Calculated properties

1. MgAl2O4 spinel [Fd-3m], Si on O's site: r2SCAN (remark: this charge state isn't settled) Si–O nearest-neighbour bond length for charge +5 1.76 angstrom, Δr(Si) from the lattice site, q = +5 2.17 angstrom, Si–O nearest-neighbour bond length for charge +4 1.78 angstrom, Δr(Si) from the lattice site, q = +4 1.35 angstrom, Si–Al nearest-neighbour bond length for charge +1 2.44 angstrom, Δr(Si) from the lattice site, q = +1 0.68 angstrom
2. cubic La2O3, interstitial Si: r2SCAN (remark: this charge state isn't settled) Si–O nearest-neighbour bond length for charge +3 1.63 angstrom, Si–O nearest-neighbour bond length for charge +2 1.70 angstrom, Si–O nearest-neighbour bond length for charge 0 1.76 angstrom